First-principles data

| Compound | Space group | Method | Remark | Highest phonon wavenumber at q = 0 (without LO–TO splitting) [cm^-1] |
|---|---|---|---|---|
| MgNi2P | Pnma | DFT (r2SCAN) | without LO-TO splitting | 404 |